First-principles data

At the GGA-PBE level, zincblende SiGe (F-43m, #216) (remark: doubtful) shows an enthalpy of mixing ΔH_mix with respect to pure Fd-3m germanium and Fd-3m silicon of 24.54 meV per atom.